DFT results

With hybrid DFT (HSE06), we obtain for CdGaAsS in R3m a calculated lowest direct bandgap of 1.35 eV, a crystal density of 4.99 g/cm3 and an energy above the convex hull of competing phases of 13 meV/atom.